| formula | symmetry | system | measured | functional | remark | electron band mass [m_e] |
|---|---|---|---|---|---|---|
| Ga2AlSbAs2 | No. 119 | - | - | PBEsol+D3(BJ) | - | 0.05 |
| ordered W0.75Mo0.25S1.5Se0.5 | No. 156 | - | - | optB88-vdW | - | 0.69 |
| As2S3 | C2/m | - | - | r2SCAN+rVV10 | doubtful | 0.34 |
| rock-salt SrS | Fm-3m | at 6 GPa | - | PBEsol | - | 0.37 |
| β-tetrabromosilane | - | +1.5% uniaxial strain along [001], other dimensions held | - | r2SCAN+D3(BJ) | - | 0.73 |
| ordered In0.5Al0.5Sb | No. 115 | +0.8% uniaxial strain along [001] | - | PBEsol | - | 0.04 |
| rock-salt silver(I) chloride | No. 225 | at 1 GPa | AgCl (Fm-3m) at ambient pressure: electron mass 0.431 m_e (polaron mass, low temperature, cyclotron resonance) | r2SCAN+D3(BJ) | - | 0.28 |
| RbPbI2Br | No. 47 | at 4 GPa | - | PBEsol | - | 0.27 |
| ordered Si0.5Ge0.5 | No. 156 | +1.5% shear strain between [1-100] and [0001] | - | rSCAN | - | 0.24 |
| InAlO3 | No. 155 | +1% biaxial strain in the (0001) plane, other dimensions held | - | revPBE+D3(BJ) | - | 0.25 |
| CdPbSe2 | No. 156 | - | - | optB88-vdW | - | 0.34 |
| ordered W0.5Mo0.5S2 | No. 160 | +1% uniaxial strain along [11-20] | - | vdW-DF-C09 | doubtful | 0.68 |
| ordered Hf0.5Zr0.5O2 | No. 88 | -0.8% uniaxial strain along [001] | - | optB88-vdW | - | 0.84 |
| LiLa4AuO8 | No. 65 | - | - | PBEsol | - | 1.25 |
| ordered InSe0.5S0.5 | No. 187 | - | - | r2SCAN+rVV10 | - | 0.15 |
| AlB3N4 | No. 44 | at 1.5 GPa | - | GFN1-xTB (tight binding) | doubtful: it relaxed to a cell whose proportions differ from the given one's by over 8% | 1.25 |